DFT results

[DFT-r2SCAN] La₄Sb₃O₄ [Amm2]: Bader volume averaged over La sites = 20.8 Å³, Bader volume averaged over Sb sites = 39.2 Å³, Bader volume averaged over O sites = 14.7 Å³
[r²SCAN+U] Na₂Ni(CO₃)(SO₄) [P2₁/m]: oxygen 2p occupation number per atom = 4.9, barycentre of the filled part of the O 2p band referenced to the valence band edge Ev = -3.86 eV
[DFT-r2SCAN] Ni₄BiSb₁₂ [Im-3]: reflectivity for light of wavelength 450 nm = 63 %, reflectivity for light of wavelength 550 nm = 63 %, reflectivity for light of wavelength 633 nm = 61 %, reflectivity for light of wavelength 650 nm = 62 %
[DFT-r2SCAN] Hf₂ZnN [P6₃/mmc]: reflectance dip wavelength = 500 nm, reflectance at the local minimum of the reflection spectrum = 47 %